Simulation summary

With N12, we obtain for MoGaO3 [C2/c] (remark: not the ground state) a magnetization M of 0.60 μB per atom.